At the RPBE on rescaled r2SCAN geometries level, N bound to a monovacancy in cubic platinum (Pt) [Fm-3m, cubic] (equilibrated vacancies, P_N2 = 1 bar, provided no compound phase forms) (remark: not checked against measurements; run without spin, though r2SCAN would give the crystal moments; a site further from the vacancy may bind it more) shows a log10 of the nitrogen solubility (atoms per host atom) at 100 °C of -40.7, a log10 of the nitrogen solubility (atoms per host atom) at 400 °C of -24.0 and a log10 of the nitrogen solubility (atoms per host atom) at 800 °C of -16.3.
At the HSE06 on r2SCAN+rVV10 geometries level, substitutional Y on the Hf site with a paired O vacancy at the 180° domain boundary on the (010) plane in polar Pca2₁ Hf0.5Zr0.5O2 (Pbca-type DW (tetragonal-mode reversal, no polar-layer shift), alternating (001) cation planes, charge state +1, complex at (0, 0, 0) and (0.25, -0.25, -0.25) of the nonpolar parent, 3-coordinate O site, 53 Å² of DW per complex, DW migration with O crossing the cation plane) (remark: not checked against measurements) shows an activation energy for motion of an equal area of pristine domain wall of 0.849 eV.
At the ωB97M-V//ωB97X-D3(BJ) level, gaseous MgH(vinyl) (name: hydrido(vinyl)magnesium) shows a C 2p character of the orbital vacated on vertical ionization of 50 %, a H 1s character of the orbital vacated on vertical ionization of 39 %, a C 2s character of the orbital vacated on vertical ionization of 6 %, a fraction of the orbital vacated by vertical ionization not spanned by the occupied free-atom shells of 5 % and an rms radius of the hole orbital for vertical ionization of 2.1 angstrom.
According to B2GP-PLYP-D3(BJ)//ωB97X-D3(BJ), the gas-phase dissociative electron attachment e⁻ + dioxane → C4H7O2⁻ (SMILES [CH]1COCCO1) + H (parent molecule: 1,4-dioxane) (remark: not checked against measurements) has a thermochemical onset at 0 K of 3.76 eV.
According to r2SCAN+rVV10, the etch step (*Si)2GeF2 + F2(g) → (*Si)GeF3 + *SiF (F2 breaking the Ge-Si back bond; once the site has reacted with 1 F2; Ge in place of the reacting Si atom) on (2×1)-reconstructed Si(100) carrying one F on every dimer atom (1.18 nm² supercell) (remark: not checked against measurements) has a reaction energy from the separated reactants to the product, at the best site found of -6.89 eV.
At the PBE0-D3(BJ)//ωB97X-D3(BJ) level, the ionizing electron–AuCl(C2H4) collision in the gas phase that yields the AuCl cation, a neutral C2H4 fragment and 2 free electrons (remark: not checked against measurements) shows a thermochemical onset at 0 K of 12.44 eV.
According to RPBE//rev-vdW-DF2, the reaction Al(CH3)2* + RhCl(CO)2* → Al(CH3)2Cl* + Rh(CO)2* on Rh(111) (remark: this method puts whole depositions too far uphill) has an energy of reaction with all species adsorbed separately of 0.13 eV.
At the GGA-PBEsol level, rhodium on a lattice site (Rh_Co) in hcp cobalt metal shows a solute local moment of 0.6 μ_B and a difference in total spin moment between the defective and perfect supercells, M(defect) − M(perfect) of -0.8 μ_B.
At the rev-vdW-DF2 on r2SCAN+rVV10 geometries level, single Ti atom on a pristine 2D GaS sheet, one monolayer thick and freestanding (remark: the same calculation in r2SCAN+rVV10 missed its lab check; the highest hop lies on one face, not in the crossing) shows an E_TS (through-sheet penetration, free atom = 0) of -1.42 eV.
According to rev-vdW-DF2, the sublimation La2(C4H14NSi2)6(s) → La2(C4H14NSi2)6(g) (C4H14NSi2 has SMILES C[SiH](C)[N-][SiH](C)C) (molecular crystal, space group P-1, Z = 2 in the primitive cell) (remark: this method missed its lab check on differences between like compounds; probably too high, as the crystal has no thermal expansion or disorder) has an entropy of sublimation at 298 K and 1 bar of 288 J/(mol K).
At the r2SCAN+rVV10//rev-vdW-DF2 level, Al(N(CH3)2)(C2H5)(ads) on Al3Ti(110) with outermost Al layer (remark: the same calculation in rev-vdW-DF2 missed its lab check) shows a formation energy referenced to solid Al and gas-phase CH4, NH3 and H2 of 1.53 eV.
At the HSE06 on r2SCAN geometries level, a Zn atom (bonded to 4 O; 3.08 Å from the defect) at interstitial H (charge +1; as a hydroxyl; nearest metals Ga at 2.3 Å, In at 2.6 Å, Ga at 2.6 Å, Zn at 2.7 Å and Ga at 2.9 Å) in glassy InGaZnO4 (remark: such values missed their lab check; a learned potential made the glass) shows a ⁶⁷Zn quadrupole coupling C_Q (eQV_zz/h) of 20.4 MHz.
At the GGA-PBEsol level, the Co solute atom at the (110) surface of cubic molybdenum (Mo) [Im-3m, cubic] ((5 4 -1) vicinal slab, no reconstruction, steps ∥ [1-11], terraces 11.5 Å across, 1 Co/8.1 Å of step, Co-for-Mo substitution at the step edge) shows a vertical distance above the unrelaxed step edge of -0.40 angstrom, a lateral position relative to the bulk-terminated step edge (lower-terrace side positive) of -0.21 angstrom and a closest Co-Mo contact of 2.34 angstrom.
According to r2SCAN-D4//ωB97X-D3(BJ), the gas-phase dissociation Pt(MeCp) → Pt + MeCp (remark: not checked against measurements; a ground state's spin is unsure) has a BDE(0 K) of 2.91 eV.
At the PBEsol on r2SCAN geometries level, Ni on N's site in Mo2N [I41/amd] (rich limits set by the pure elements or spontaneous vacancies, ignoring other compounds) (remark: not checked against measurements; the host's order may not be its lowest; the perfect host can distort, which makes this less sure) shows an E_sol(Ni), Mo-rich, μ_Ni = E_bulk(Ni) of 3.52 eV and an E_sol(Ni), N-rich, μ_Ni = E_bulk(Ni) of 4.12 eV.
At the HSE06 ΔSCF on r2SCAN+rVV10 geometries level, a C atom (in a molecule with no bond to the surface; bonded to 2 H and 2 C) of intact adsorbed (3-aminopropyl)triethoxysilane on amorphous SiO2 surface at a coverage of 4.1 OH per nm² (θ = 0.69 nm⁻²) (remark: its lab check passed, but had no case like this; one small patch, and a learned potential made the glass; the surface is metastable, as it has a lower form) shows a C 1s core-level binding energy (CLBE, from the surface's pre-adsorption vacuum level, aligned to one measured peak) of 290.68 eV.